First-principles data

r2SCAN run on Rh₂NaAsO₆ (C2/m) finished: ρ_calc = 5.19 g/cm3, energy above the lowest-energy combination of other phases = -10 meV atom⁻¹, cohesive energy per atom = 4.46 eV atom⁻¹
r2SCAN run on Li2AlBO4 (I-4) finished: ρ_calc = 2.79 g/cm3, energy above the lowest-energy combination of other phases = 43 meV atom⁻¹, cohesive energy per atom = 5.74 eV atom⁻¹
r2SCAN+D3 run on BiSbS₃ (Pnma) finished: ρ_calc = 5.73 g/cm3, energy above the lowest-energy combination of other phases = 2 meV atom⁻¹
r2SCAN run on ZnMnBaAs₂ (I-4m2) finished: ρ_calc = 5.82 g/cm3, energy above the lowest-energy combination of other phases = 16 meV atom⁻¹, cohesive energy per atom = 3.40 eV atom⁻¹
r2SCAN run on Ga₂CoMn (I4/mmm) finished: ρ_calc = 8.00 g/cm3, cohesive energy per atom = 3.54 eV atom⁻¹, total density of states (TDOS) at EF = 0.26 per eV per atom
r2SCAN+rVV10 run on V₂MgO₅ (Cmcm) finished: ρ_calc = 3.43 g/cm3, energy above the lowest-energy combination of other phases = 54 meV atom⁻¹, cohesive energy per atom = 6.00 eV atom⁻¹
r2SCAN run on PbHg4F6 (P4/nmm) finished: ρ_calc = 9.46 g/cm3, cohesive energy per atom = 2.56 eV atom⁻¹
PBE run on Tl4ZrS4 (Cc) finished: ρ_calc = 5.87 g/cm3, energy above the lowest-energy combination of other phases = 38 meV atom⁻¹, cohesive energy per atom = 3.71 eV atom⁻¹
r2SCAN run on Pb₃CuSm₅ (P6₃/mcm) finished: ρ_calc = 9.23 g/cm3, energy above the lowest-energy combination of other phases = 22 meV atom⁻¹, total density of states (TDOS) at EF = 0.90 per eV per atom
PBE run on CaBaTe₄ (P4/nbm) finished: ρ_calc = 5.37 g/cm3, energy above the lowest-energy combination of other phases = 33 meV atom⁻¹, cohesive energy per atom = 3.37 eV atom⁻¹
r2SCAN run on L12 Pt₃Mn (Pm-3m) finished: ρ_calc = 17.80 g/cm3, cohesive energy per atom = 5.58 eV atom⁻¹, total density of states (TDOS) at EF = 0.721 per eV per atom
r2SCAN run on Na₂RbBO₃ (Pmmn) finished: ρ_calc = 2.39 g/cm3, energy above the lowest-energy combination of other phases = 197 meV atom⁻¹, cohesive energy per atom = 4.46 eV atom⁻¹
r2SCAN run on Al₂Co₁₅La₂ (R-3m) finished: ρ_calc = 7.93 g/cm3, cohesive energy per atom = 4.58 eV atom⁻¹, total density of states (TDOS) at EF = 0.661 per eV per atom
PBE run on Rb3Cu8Se6 (C2/m) finished: ρ_calc = 5.51 g/cm3, energy above the lowest-energy combination of other phases = 14 meV atom⁻¹, cohesive energy per atom = 3.17 eV atom⁻¹, total density of states (TDOS) at EF = 0.34 per eV per atom
r2SCAN+U run on FeCoCsO₄ (P312) finished: ρ_calc = 4.04 g/cm3
r2SCAN+rVV10 run on InAuTe₂ (Pna2₁) finished: ρ_calc = 7.19 g/cm3, cohesive energy per atom = 3.10 eV atom⁻¹, total density of states (TDOS) at EF = 0.003 per eV per atom
r2SCAN+U run on trirutile MoCr₂O₆ finished: ρ_calc = 5.29 g/cm3, energy above the lowest-energy combination of other phases = 12 meV atom⁻¹
r2SCAN run on MgSb₂As₂ (P2₁/c) finished: ρ_calc = 5.10 g/cm3, energy above the lowest-energy combination of other phases = 36 meV atom⁻¹, cohesive energy per atom = 2.75 eV atom⁻¹
r2SCAN run on VHfAs (P4/nmm) finished: ρ_calc = 10.44 g/cm3, energy above the lowest-energy combination of other phases = 26 meV atom⁻¹, cohesive energy per atom = 5.49 eV atom⁻¹, total density of states (TDOS) at EF = 0.59 per eV per atom
PBE run on palladium dichloride (PdCl₂) (Pmma) finished: ρ_calc = 2.72 g/cm3, cohesive energy per atom = 2.72 eV atom⁻¹; vs measured: PdCl2 (phase not stated): cohesive energy = 2.83 eV per atom (heats of formation); PdCl2 (rhombic, Pnnm): density = 4 g/cm³
r2SCAN+rVV10 run on HfGeTe₄ (Cmc2₁) finished: ρ_calc = 7.10 g/cm3, energy above the lowest-energy combination of other phases = -14 meV atom⁻¹, cohesive energy per atom = 3.99 eV atom⁻¹; vs measured: density = 7.35 g/cm³ (orthorhombic, 113 K, X-ray density)
r2SCAN run on InCoLi₂O₄ (C2/m) finished: ρ_calc = 5.53 g/cm3, energy above the lowest-energy combination of other phases = 50 meV atom⁻¹, cohesive energy per atom = 4.51 eV atom⁻¹
r2SCAN+rVV10 run on MoCoTeO₆ (P2₁2₁2) finished: ρ_calc = 5.47 g/cm3, energy above the lowest-energy combination of other phases = 23 meV atom⁻¹, cohesive energy per atom = 5.00 eV atom⁻¹
r2SCAN+D4 run on S₃O₅F₄ (P1) finished: ρ_calc = 2.32 g/cm3